Calculated properties

When a Co atom (in C12H10Co2O6; bonded to 4 C and Co, and to O of the surface) of reacted dicobalt hexacarbonyl tert-butylacetylene (rearranged) on bare monoclinic-phase ZrO2 (-111) substrate (adsorbed at an areal density of 0.75/nm²) is calculated with HSE06 ΔSCF on r2SCAN+rVV10 geometries (remark: not checked against measurements; other products may be lower; less sure for a transition metal in a compound), the core-level Co 2p3/2 binding-energy shift (relative to Co bonded to 5 C and Co in gaseous CCTBA) is -0.02 eV.